Calculated properties

Within PBEsol on r2SCAN+rVV10 geometries, the 180-degree domain wall lying in (010) in ferroelectric Pca21 Hf0.944Si0.056O2 (tetragonal distortion of equal sign in both domains, polar layers at the same height, 1 random configuration, cell size 216 sites) (remark: not checked against measurements; the walls aren't all flat; a lower form on the path isn't counted) is found to have a wall energy of 153 mJ/m² and a mean barrier for the wall to move one step, held flat (with oxygen staying in its cation tetrahedron) of 69 mJ/m². the 180° domain wall on (010) in polar orthorhombic (Pca21) HfO2 (with the tetragonal pattern reversed and the polar layers in register, which is locally Pbca, at -2% biaxial strain across the polar axis) was studied in r2SCAN+rVV10 (remark: not checked against measurements), where its wall energy equals -78.8 mJ/m², its barrier for the whole wall to move one step (with oxygen crossing the cation plane) equals 214.7 mJ/m², its field that removes the barrier for the whole wall to move at 0 K (with oxygen crossing the cation plane) equals 15 MV/cm, its change in polarization across the wall (with oxygen crossing the cation plane) equals 133.8 μC/cm² and its expansion across the wall equals -4 pm. the 180° domain wall on (110) in polar orthorhombic (Pca21) ZrO2 (with the tetragonal pattern kept and the polar layers shifted by half a cell) was studied in HSE06 on r2SCAN+rVV10 geometries (remark: not checked against measurements), where its wall energy equals 292 mJ/m² and its barrier for the whole wall to move one step (with oxygen staying in its cation tetrahedron) equals 14.1 mJ/m². Within LDA on r2SCAN+rVV10 geometries, the 180° wall between polar domains on the (11-20) plane of wurtzite Al0.750Mg0.125Hf0.125N (armchair domain wall, single random-alloy snapshot (240 sites)) (remark: not checked against measurements) is found to have a wall energy of 267 mJ/m² and a mean barrier for the wall to move one step, held flat of 186 mJ/m².